DFT results

formula	space group	system	functional	bulk modulus [GPa]
Ge$_{5}$K$_{2}$Mg$_{3}$O$_{14}$	P$\bar{1}$	spin-paired calculation	r²SCAN+U	86
Tl3AsS3	R3m	-	r²SCAN+rVV10	26
B$_{2}$O$_{4}$V	P2$_{1}$/c	-	r²SCAN+U	190
O$_{5}$Sc$_{2}$Si	P$\bar{1}$	-	r2SCAN meta-GGA	141
yttrium platinum aluminum germanide (Y$_{3}$PtAl$_{3}$Ge$_{2}$)	P$\bar{6}$2m	-	r2SCAN meta-GGA	98
Fe2P-type GePt$_{2}$	-	-	r2SCAN meta-GGA	191
Ca2Au10Bi3	R3m	-	r²SCAN+rVV10	109
lanthanum cadmium oxide (La$_{2}$CdO$_{4}$)	Fd$\bar{3}$m	-	r2SCAN meta-GGA	100